Calculated properties

r2SCAN ΔSCF on r2SCAN+rVV10 geometries run on β-Si3N4(0001) (6.0 NH2/nm², 6.0 NH/nm²), N atom (in Cl4H5HfN3Ta; bonded to 2 H and Hf; accepting an H bond from N) of the adsorbed product of the step Hf-N-H* + TaCl5 → Hf-N-TaCl4* + HCl (earlier: HfCl4 binds at N-H and loses Cl as HCl, then NH3 replaces the grafted group's Cl with NH2, releasing HCl (three times)), adsorbate coverage of 0.67 per nm² (remark: its lab check passed, but had no case like this; the product may have lower forms) finished: N 1s XPS peak position on a binding-energy scale zeroed at the adsorbate-free surface's vacuum level and calibrated with one measured line = 400.98 eV, ΔBE(N 1s) vs. the substrate peak = 0.56 eV, N 1s BE shift from the substrate line (initial-state part only) = -0.01 eV, relaxation contribution to the N 1s chemical shift with respect to the substrate peak = 0.57 eV